Simulation summary

Calculations on hexafluoroacetylacetone (enol) adsorbed on Si0.5Ge0.5(100)-(2×1), with one H on each dimer atom (molecular adsorption, coverage 0.82 nm⁻²) with r2SCAN+rVV10 (remark: not checked against measurements; one random arrangement of the alloy; at best metastable, as a reacted form is lower in r2SCAN+rVV10) yield an adsorption energy (negative if bound) of -0.40 eV.